Measurements on NiS (P63/mmc) find a = 3.42, c = 5.3 Å (β, B8). At the revPBE level, NiAs-type nickel monosulfide shows a cell parameter a of 3.481 Å and a cell parameter along the c axis of 5.269 Å.